Computed values

We ran PBEsol on a neutral Ba vacancy in Ba2SnBi2 (space group P4/mbm) (30-atom cell) and found that its density of states within about 0.4 eV of the Fermi level is 0.478 states/eV per atom. We ran PET-MAD-S 1.6 (machine-learned potential) on Hf$_3$TaSiC (space group #39) and found that its bulk modulus is 160 GPa. When a Ti dopant on a Ta site in TaW$_7$ (space group #115) (1 of 4 replaced) is calculated with r2SCAN, the substitution energy is -0.02 eV. We ran MS1 on SnS2 (space group Fm-3m) and found that its computed band gap is 0.00 eV. Measurements on SnS2 (berndtite, P-3m1) find a band gap of 2.1 eV. We ran HSE06 on Ca2Au4AgAl3 (space group P-4m2) and found that its density of states within about 0.4 eV of the Fermi level is 0.352 states/eV per atom. We ran HSEsol on an Ag dopant on a Cu site (site 1 of 5) in AuCu$_5$Sn$_3$Bi$_3$ (space group #156) (1 of 15 replaced) and found that its density of states within about 0.4 eV of the Fermi level is 0.341 states/eV per atom. When the (101) facet of tetragonal iron disilicide (9.5 Å thick layer) is calculated with SG4, the density of states within about 0.2 eV of the Fermi level is 0.376 states/eV per atom. When a neutral As vacancy (next to 4 As, 4 Nb and 1 Ti) in TiNbSi2As2 (space group P4mm) (24-atom cell) is calculated with HISS, the density of states within about 0.4 eV of the Fermi level is 0.293 states/eV per atom.